First-principles data

When calcium dihydride (CaH<sub>2</sub>) (space group Fm-3m, cubic) is calculated with HSE06, the calculated lowest direct bandgap is 4.192 eV, the median photon energy of the optical transitions is 7.977 eV and the structural energy difference relative to the P63/mmc form is -41.04 meV/atom. When Ga<sub>5</sub>N<sub>2</sub>PAs<sub>2</sub> (space group R3m, rhombohedral) ((0001) plane strained biaxially by -2.4%) is calculated with vdW-DF-cx, the N(E) within ~0.2 eV of E<sub>F</sub> is 0.055 states/eV per atom. We ran HSE03 on VZr<sub>2</sub>S<sub>4</sub>Te<sub>2</sub> (space group Cm, monoclinic) and found that its total magnetic moment per atom is 0.2 μ_B/atom. When AgPt<sub>2</sub>PdO<sub>6</sub> (space group Cmmm, orthorhombic) ((001) plane strained biaxially by +0.8%) is calculated with PBEsol, the volume is 12 A^3/atom. When In<sub>2</sub>AgAu<sub>2</sub>Ni (space group R3m, rhombohedral) is calculated with PBEsol, the volume is 20 A^3/atom. We ran PET-OMat-S (machine-learned potential) on Sn<sub>4</sub>AgAuPdCo (space group Cm, monoclinic) and found that its B<sub>0</sub> is 79 GPa. When NiCrF<sub>6</sub> (space group R-3, rhombohedral) (-3% (0001) biaxial strain, out-of-plane dimension fixed) is calculated with GAM, the total magnetic moment per atom is 0.0 μ_B/atom. When Li₂MnSnSe₄ (space group I4̄, tetragonal) is calculated with HSE12s, the calculated band gap is 2.7 eV. In the lab, Li2MnSnSe4 (orthorhombic) shows a band gap of 2.03 eV. We ran PET-OMAD-S (machine-learned potential) on Pt<sub>4</sub>Mg<sub>2</sub>B (space group Cmmm, orthorhombic) ((001) plane strained biaxially by -1%) and found that its volume is 15 A^3/atom. We ran r2SCAN+rVV10 on Hf3ZrO8 (space group R-3m) (at 15 GPa) and found that its conduction-band effective mass is 1.10 mₑ. When GaAu<sub>2</sub>RhSc<sub>4</sub> (space group R-3m, rhombohedral) is calculated with PBEsol, the volume is 18 A^3/atom. We ran HSE06+D3(BJ) on C4F6 (space group R-3m) and found that its E<sub>f</sub> is -1.1 eV/atom. When Si3ZrO8 (space group P-42m) is calculated with HSE06, the calculated band gap is 5.6 eV. We ran PET-MAD-S 1.6 (machine-learned potential) on Pd<sub>2</sub>Se (space group P6<sub>3</sub>/mmc, hexagonal) and found that its volume is 17 A^3/atom. When PbFeCaSrO<sub>6</sub> (space group F-43m, cubic) is calculated with BEEF-vdW, the N(E) within ~0.2 eV of E<sub>F</sub> is 0.215 states/eV per atom, the spin polarization near E<sub>F</sub> is -45.50 % and the largest atomic spin magnetic moment is 2.901 μB. We ran HSE06 on H4Pb2CuO4Br2 (space group P4mm) and found that its strong optical absorption onset E<sub>onset</sub> at 10 μm⁻¹ is 5.913 eV, its reflectance at 589 nm is 9.412 %, its RI at 589 nm is 1.885, its extinction coefficient at 589 nm is 0.000, its RI at 193 nm is 2.393 and its extinction coefficient at 193 nm is 0.150. We ran PBEsol on Ag<sub>3</sub>Rb<sub>2</sub>FrSb<sub>2</sub> (space group R-3m, rhombohedral) (remark: doubtful) and found that its ε(0) is 13. We ran r2SCAN+D3(BJ) on C<sub>26</sub>H<sub>12</sub>S<sub>8</sub> (space group P-1, triclinic) (pressurized to 2 GPa) (remark: doubtful) and found that its conduction-band effective mass is 1.80 mₑ. When La4GeAsTe2 (space group P2/m) (-1% biaxial strain in the (010) plane) is calculated with PBEsol, the volume is 31 A^3/atom. When pyrite-type plumbic oxide is calculated with HSE06, the calculated band gap is 0.0 eV. When PbO2 (β, P42/mnm) is measured, the optical gap is 1.7 eV. We ran r2SCAN on Ga<sub>2</sub>Au<sub>2</sub>Sr (space group Fddd, orthorhombic) and found that its N(E) within ~0.2 eV of E<sub>F</sub> is 0.452 states/eV per atom. We ran HSE06 on Rb2PdNiH6 (space group P-3m1) and found that its conduction-band effective mass is 0.31 mₑ. When FeMo<sub>4</sub>W<sub>5</sub> (space group P4/mmm, tetragonal) is calculated with r2SCAN, the E<sub>f</sub> is 0.1 eV/atom. We ran r2SCAN+rVV10 on beta-stannous selenide ((001) plane strained biaxially by +3%) and found that its elastic strain energy is 9.112 meV/atom and its average in-plane stress (tensile positive) is 1.722 GPa. When Mo<sub>4</sub>W<sub>3</sub> (space group Fmm2, orthorhombic) is calculated with r2SCAN, the length of lattice vector a is 3.162 Å, the b-axis lattice constant is 4.477 Å, the cell parameter along the c axis is 31.29 Å, the theoretical density is 14.03 g/cm^3, the mean nearest-neighbour distance is 2.735 Å and the shortest Mo nearest-neighbour distance is 2.728 Å. We ran HSE06 on OsS2Br12 (space group C2/m) (at 1.5 GPa) and found that its largest atomic spin magnetic moment is 1.372 μB. When C<sub>7</sub>H<sub>8</sub>N<sub>4</sub>Te (space group P2<sub>1</sub>, monoclinic) ((010) plane strained biaxially by -2%) is calculated with LAK (remark: doubtful), the direction-averaged hole mass m<sub>h</sub> (harmonic mean) is 5.492 mₑ. When SnGa<sub>2</sub>Rh<sub>2</sub> (space group P-3m1, trigonal) is calculated with HSE06 (remark: doubtful), the elastic constant C<sub>33</sub> is 265.3 GPa. When Pd<sub>6</sub>RhCr (space group P4/mmm, tetragonal) is calculated with LDA (remark: not the ground state; doubtful), the N(E) within ~0.2 eV of E<sub>F</sub> is 1.513 states/eV per atom, the spin polarization near E<sub>F</sub> is 31.31 % and the largest atomic spin magnetic moment is 2.723 μB. When Bi<sub>3</sub>La<sub>6</sub>PSe<sub>2</sub> (space group C2/m, monoclinic) is calculated with HSE06, the volume is 32 A^3/atom. When Be<sub>2</sub>Hg<sub>2</sub>MgTe<sub>5</sub> (space group I-4m2, tetragonal) is calculated with PBEsol, the direction-averaged hole mass m<sub>h</sub> (harmonic mean) is 0.196 mₑ, the polycrystalline shear modulus in the Voigt-Reuss-Hill approximation is 18.19 GPa, the Young's modulus (Voigt–Reuss–Hill average) is 48.35 GPa, the elastic constant C<sub>11</sub> is 75.34 GPa and the elastic constant C<sub>12</sub> is 24.52 GPa. We ran PBEsol on Au4Ag2In3 (space group C2/m) and found that its B<sub>0</sub> is 95 GPa.